Ba₂AmWO₆ [C2/m, no. 12] by r²SCAN+U -> effective mass of electrons 2.00 m_e
C12H12HgI2N2 [P-1] by r²SCAN+rVV10 -> effective mass of electrons 6.80 m_e
Cs₆WP₄ [P6₃mc, no. 186] by r²SCAN+rVV10 -> effective mass of electrons 3.70 m_e
C₈H₇NS [P2₁, no. 4] by r²SCAN+rVV10 -> effective mass of electrons 2.50 m_e
RbAg3SeS [C2/m] by DFT (r2SCAN) -> effective mass of electrons 0.21 m_e
TlCdAsBr₆ [P312, no. 149] by r²SCAN+rVV10 -> effective mass of electrons 0.95 m_e
Tl₂SmErS₄ [P2/m, no. 10] by r²SCAN+rVV10 -> effective mass of electrons 0.98 m_e
Ac₂SeSF₂ [P3̄m1, no. 164] by DFT (r2SCAN) -> effective mass of electrons 0.41 m_e